DFT results

## Ni3TeO6-type Mn2FeWO6, (0001)-oriented surface
r²SCAN results
γ_surf: 0.64 J m-2

## tetragonal yttrium telluride (Y3Te4) (I4/mmm)
r²SCAN results
shear modulus: 32 GPa
Young's modulus E: 79 GPa

## trigonal Sm2O2Se (P-3m1)
r2SCAN+rVV10 results
remark: 4f moments left out
magnetization M: 0.00 μB/atom

## monoclinic manganese molybdenum selenide (MnMo2Se4) (C2/m)
r2SCAN+rVV10 results
V/N: 19.4 A^3/atom

## Cu2HgSnTe3Se (Cm), (221) surface
r2SCAN+rVV10 results
γ_surf: 0.48 J m-2

## rhombohedral intermetallic La2Ni3Zn (R-3m)
r²SCAN results
B_0: 91 GPa

## orthorhombic Sc3AsSe2 (Immm)
r2SCAN+rVV10 results
E_form: -1.81 eV atom⁻¹

## Cu4CdZnSi2S8 (P-42m)
r2SCAN, without spin-orbit coupling, averaged at 300 K, over all directions results
⟨m_h*⟩: 1.11 m_0

## orthorhombic lithium thallium tin telluride (Li2Tl2SnTe4) (Ibam)
r²SCAN results
r2SCAN high-frequency relative permittivity: 8.45

## cubic nickel palladium telluride (Ni2PdTe4) (Fd-3m)
GGA-PBEsol results
crystallographic density D_x: 7.83 g/cm^3
ΔE vs. competing phases: 21 meV atom⁻¹
DOS at E_F: 0.63 per eV per atom

## monoclinic Mg3SeS2 (Cc), start: r²SCAN
G0W0 from r2SCAN results
smallest direct energy gap from single-shot GW with r²SCAN orbitals and eigenvalues: 5.11 eV
energy of the minimum direct gap above E_g in r²SCAN-based G₀W₀: 0.00 eV

## hexagonal thallium gold selenide (Tl4Au6Se5) (P-62c)
r²SCAN results
E_form: -0.26 eV atom⁻¹